First-principles data

Q: What does r2SCAN+SOC give for conduction electrons in potassium beryllium fluoroborate (KBe2(BO3)F2) in R32?
A: The highest power factor over relaxation time (300 K) is 3.2 ×10¹⁰ W/(m K² s), the highest power factor over relaxation time (600 K) is 9.0 ×10¹⁰ W/(m K² s) and the highest power factor over relaxation time (900 K) is 16 ×10¹⁰ W/(m K² s).

Q: What does HSE06+SOC give for electrons in La2Si3O9 in P63/m?
A: The highest power factor over relaxation time (300 K) is 3.3 ×10¹⁰ W/(m K² s), the highest power factor over relaxation time (600 K) is 6.0 ×10¹⁰ W/(m K² s) and the highest power factor over relaxation time (900 K) is 6.0 ×10¹⁰ W/(m K² s).

Task: estimate the HSE06+SOC result for hole transport in CuIrSiS4 in Imma.
Answer: highest power factor over relaxation time (300 K) 25 ×10¹⁰ W/(m K² s), highest power factor over relaxation time (600 K) 46 ×10¹⁰ W/(m K² s) and highest power factor over relaxation time (900 K) 56 ×10¹⁰ W/(m K² s)

Q: What does r2SCAN+SOC give for hole transport in SrNb4O11 in P6322?
A: The highest power factor over relaxation time (300 K) is 14 ×10¹⁰ W/(m K² s), the highest power factor over relaxation time (600 K) is 25 ×10¹⁰ W/(m K² s) and the highest power factor over relaxation time (900 K) is 26 ×10¹⁰ W/(m K² s).